Calculated properties

Within ωB97X-D3(BJ), the gas-phase protonolysis TS for Ga(C₂H₅)F₂ + HF → GaF₃ + C₂H₆ (singlet path) is found to have an interatomic distance R(H-C) of the incipient bond of 1.44 Å and a Mayer bond order of the developing hydrogen–carbon bond of 0.38.
Within ωB97X-D3(BJ), the product complex of the gas-phase protolysis Cu(P(CH3)3)Cp + HCl → Cu(P(CH3)3)Cl + CpH (singlet) is found to have a distance between the H and C atoms that become bonded in the reaction of 1.10 Å and a Mayer bond order of the new H–C bond made by the reaction of 0.91.
the transition state of the gas-phase protolysis Rh(EtCp)(chd) + HI → Rh(chd)I + EtCpH (singlet path; EtCpH: 1-ethylcyclopentadiene, chd: 1,3-cyclohexadiene) was studied in ωB97X-D3(BJ), where its interatomic distance R(H-C) of the incipient bond equals 1.37 Å and its Mayer bond order of the developing hydrogen–carbon bond equals 0.43.
Within ωB97X-D3(BJ), the transition state of the gas-phase protolysis Ti(CH3)Cl3 + H2O2 → Ti(OOH)Cl3 + CH4 (singlet path) is found to have an interatomic distance R(H-C) of the incipient bond of 1.47 Å and a Mayer bond order of the developing hydrogen–carbon bond of 0.33.
the transition state of the gas-phase silylation Ir(EtCp)(CO)2 + SiH4 → Ir(SiH3)(CO)2 + EtCpH (singlet path, step 1 of 2; EtCpH: 1-ethylcyclopentadiene) was studied in ωB97X-D3(BJ), where its distance between the H and C atoms that become bonded in the reaction equals 2.86 Å and its Mayer bond order of the new H–C bond made by the reaction equals 0.00.
the precursor complex for gas-phase protolysis, AlH(CH₃)₂ + HN(CH₃)₂ → AlH(N(CH₃)₂)(CH₃) + CH₄ (singlet) was studied in ωB97X-D3(BJ), where its distance between the H and C atoms that become bonded in the reaction equals 3.21 Å and its Mayer bond order of the new H–C bond made by the reaction equals 0.00.
Within ωB97X-D3(BJ), the product complex of the gas-phase protolysis NiCp2 + PH3 → Ni(PH2)Cp + CpH (triplet) is found to have a distance between the H and C atoms that become bonded in the reaction of 1.10 Å and a Mayer bond order of the new H–C bond made by the reaction of 0.91.
the reactant complex of the gas-phase protolysis Rh(EtCp)(chd) + HCOOH → Rh(HCOO)(chd) + EtCpH (singlet; EtCpH: 1-ethylcyclopentadiene, chd: 1,3-cyclohexadiene) was studied in ωB97X-D3(BJ), where its distance between the H and C atoms that become bonded in the reaction equals 2.54 Å and its Mayer bond order of the new H–C bond made by the reaction equals 0.03.
Within ωB97X-D3(BJ), the transition state of the gas-phase silylation Co(CH2CHCH2)(CO)3 + SiHCl3 → Co(SiCl3)(CO)3 + CH3CHCH2 (singlet path) is found to have an interatomic distance R(H-C) of the incipient bond of 1.63 Å and a Mayer bond order of the developing hydrogen–carbon bond of 0.26.
Within ωB97X-D3(BJ), the gas-phase protonolysis TS for Ga(CH₃)I₂ + HI → GaI₃ + CH₄ (singlet path) is found to have an interatomic distance R(H-C) of the incipient bond of 1.58 Å and a Mayer bond order of the developing hydrogen–carbon bond of 0.24.
the gas-phase reaction CpIn + HCl → InCl + C5H6 was studied in ωB97X-D3(BJ), where its H-C bond length in the second product (bond formed by the reaction) equals 1.11 Å and its second-product Mayer bond order for the newly created H–C bond equals 0.92.
the pre-reactive complex for the protonolysis reaction Ta(CH₃)(NH₂)₂Cl₂ + NH₃ → Ta(NH₂)₃Cl₂ + CH₄ in the gas phase (singlet) was studied in ωB97X-D3(BJ), where its distance between the H and C atoms that become bonded in the reaction equals 2.74 Å and its Mayer bond order of the new H–C bond made by the reaction equals 0.00.
Within ωB97X-D3(BJ), the transition state of the gas-phase silylation Rh(EtCp)(cod) + SiH4 → Rh(SiH3)(cod) + EtCpH (singlet path, step 1 of 2; EtCpH: 1-ethylcyclopentadiene, cod: 1,5-cyclooctadiene) is found to have a distance between the H and C atoms that become bonded in the reaction of 2.30 Å and a Mayer bond order of the new H–C bond made by the reaction of 0.00.